{"formula": "Hf–N bond-breaking step in wet etching of surface-oxidized hafnium nitride by aqueous HF with H3O⁺ (Hf(OH)3-NH2 cluster)", "case": "reactants plus 3 explicit H2O, preformed etchant complex conc. 1 M, incoming group attaches to the metal first", "xc": "PBE0-D3(BJ)/SMD//B3LYP-D4", "remark": "this method missed its lab check; includes the metal's uptake of water; the metal may hold too few waters", "relative Gibbs energy of the pre-reactive complex (25 °C, separated reactants as zero) [kJ/mol]": -160.8, "ΔG of TS1 for Hf-F bond formation at 25 °C with respect to the separate reactants [kJ/mol]": -116.9, "G(intermediate) − G(separated reactants) at 25 °C (bond intact, new non-aqua ligand on the metal) [kJ/mol]": -187.3, "ΔG(isolated reactants → transition state 2) for cleavage of the Hf–N bond at 25 °C [kJ/mol]": -137.4, "ΔGPC relative to isolated reactants (T = 25 °C) [kJ/mol]": -199.7}